Calculated properties

L12 PdAu3 (space group Pm-3m) | PBE (remark: doubtful) | density of states within about 0.2 eV of the Fermi energy 0.308 states/eV per atom | mean Fermi velocity ⟨vF⟩ 8.550 10⁵ m/s
C15 HfZn2 (space group Fd-3m), indium-on-zinc substitution, on 1 of 16 sublattice sites | r²SCAN | energy of substitution 0.25 eV